Calculated properties

NH2/NH-terminated amorphous Si3N4 (4.3 NH2/nm², 4.3 NH/nm²), tricarbonyl(trimethylenemethane)ruthenium adsorbed on a full inhibitor layer of pivalic acid (bound by tBuCOOH + NH2* → C5H9O2* + NH3; 3.4 per nm²), A = 1.16 nm² per cell / r2SCAN+rVV10 (remark: one patch of a glass that a learned potential made; the slab has a lower form) / adsorbate net charge from Bader analysis: -0.01 e